First-principles data

1. periodic (001) heterostructure of rutile-structured TiO2 and HfO2, alternating 2 and 2 cation layers, stress-free, space group I-4: r2SCAN+rVV10 (remark: not checked against measurements; functionals give different space groups) mean bond length of Ti 1.968 Å, shortest bond of Ti 1.923 Å, effective coordination number of Ti 5.9, largest displacement of Ti from its ideal site 0.06 Å, mean bond length of Hf 2.071 Å, shortest bond of Hf 2.053 Å
2. the gas-phase dissociation MnBr(CO)4 → MnBr(CO)3 + CO: r2SCAN-D4//ωB97X-D3(BJ) (remark: not checked against measurements) bond dissociation energy at 0 K 1.21 eV
3. gaseous Cu(NHMe), name: (methylamido)copper: ωB97X-D3(BJ) zero-point energy 1.444 eV, lowest harmonic wavenumber 182 cm-1, highest harmonic wavenumber 3541 cm-1
4. α-quartz SiO2 (P3_221, trigonal), Sb dopant on a Si site, charge 0, spin 1/2, about C1 symmetry, nucleus: Si with 4 O at 1.61 to 1.62 Å, 3.34 Å from the atom with the most spin: DFT-HSE06 net spin on the atom (in its Voronoi cell) 0.003 electrons, net s spin on the atom (in its PAW sphere) 0.002 electrons, net p spin on the atom (in its PAW sphere) 0.002 electrons, net d spin on the atom (in its PAW sphere) 0.001 electrons
5. gas-phase reaction InMe2(NEt2) → InHMe2 + EtN=CHMe: CCSD(T)//PBE0-D3(BJ) (remark: not checked against measurements) activation enthalpy at 298 K (one step) 124.1 kJ/mol
6. InGaZnO4 (amorphous, quench rate = 3 K/ps), O atom (bonded to 2 Ga and 1 Zn; 2.92 Å from the defect) at an O vacancy holding two H (charge +2; as one H on metal and a hydroxyl; the missing O was bonded to 2 In, 1 Ga and 1 Zn; nearest metals Ga at 1.9 Å, Zn at 2.1 Å, In at 2.3 Å, In at 2.5 Å and Zn at 3.3 Å): DFT-r2SCAN (remark: such values missed their lab check; a learned potential made the glass) quadrupole coupling C_Q of ¹⁷O 5.36 MHz, field-gradient asymmetry η 0.63
7. 180° ferroelectric domain wall lying in the (21-30) plane of wurtzite SiC, IDB*-type boundary kinked every 2½ cells, advancing by displacement of its kinks, biaxially strained by -4% in the plane normal to the polar axis: LDA on r2SCAN+rVV10 geometries (remark: not checked against measurements) wall energy 673.8 mJ/m², barrier for the whole wall to move one step 469.9 mJ/m²
8. bare bixbyite In2O3(111), reaction InCl3(NMe3)* + 3 H* (on O) → In vacancy holding 3 H + InCl3(NMe3)(g) at a top In atom (originally bonded to 5 O), 1.78 nm² cell: HSE06-D3(BJ)//r2SCAN+rVV10 (remark: not checked against measurements; a state may be metastable; the last uptake includes an O atom's return to its site) desorption energy of the etch product 2.65 eV
9. ion-pair dissociation of gaseous ReCl into Re⁺ and Cl⁻ by electron impact: r2SCAN-D4//ωB97X-D3(BJ) (remark: not checked against measurements; includes a large, rough spin-orbit shift; a ground state's spin is unsure) thermochemical threshold energy at 0 K 7.43 eV
10. tetragonal AlRe2 (I4/mmm, tetragonal), Al interstitial, near-⟨01-1⟩ Al-Re split interstitial on the Re site: RPBE + dilute-defect thermodynamics (remark: not checked against measurements) effective (Arrhenius) formation energy at 300 °C (stoichiometric crystal) 7.16 eV, effective (Arrhenius) formation energy at 300 °C (0.2 at.% excess Al) 6.28 eV, effective (Arrhenius) formation energy at 300 °C (0.2 at.% excess Re) 8.04 eV
11. the reaction MoO(NH3)* → Mo(NH2)(OH)* on Mo/N-terminated β-Mo2N(001): RPBE//rev-vdW-DF2 (remark: this method puts whole depositions too far uphill; the program warned about an electronic state) reaction energy (each species adsorbed separately) -0.29 eV
12. Si0.5Ge0.5(100)-(2×1), with one H on each dimer atom, after adsorbing 4.9 HCl per nm², removal of one surface atom as SiCl4(g), 1.23 nm² supercell: HSE06//r2SCAN+rVV10 (remark: not checked against measurements; a rebuilt layer, which a real surface needn't reach; an upper bound; one random arrangement of the alloy) removal energy (at the easiest site found, with any ligands taken from the surface) 1.00 eV
13. RuO4 adsorbed on Ru(0001) precovered with 11.8 H per nm², 1.02 nm² cell: optB88-vdW//rev-vdW-DF2 (remark: the same calculation in rev-vdW-DF2 missed its lab check on clean surfaces; it may split as it lands; an adsorbed state may be short-lived; a ligand has nearly left the adsorbed molecule) change in adsorption energy from the clean surface (positive if weaker) 1.20 eV
14. an extra Cd atom in amorphous InGaZnO4, Fermi level at mid-gap: HSE06 on r2SCAN geometries (remark: not checked against measurements; a learned potential made the glass) most stable charge state 2 e
15. monoclinic ZrO2 (P2_1/c, monoclinic), H–C defect pair (H_i–C_O), charge +3, at a 3-fold site of O, C1 symmetry, local vibrational mode: the 2nd highest of 5, a bend or wag of H across its bond to C: DFT-r2SCAN harmonic wavenumber 1432 cm-1, harmonic wavenumber (D in place of the defect's H) 1061 cm-1, harmonic wavenumber (¹³C in place of ¹²C at the defect's C) 1430 cm-1, harmonic wavenumber (¹⁸O in place of ¹⁶O at an O 1.44 Å from the defect's C) 1430 cm-1
16. gaseous SbO2(OH), name: hydroxodioxoantimony: ωB97M-V without VV10//ωB97X-D3(BJ) (remark: not checked against measurements) mean static electronic polarizability 7.09 Å³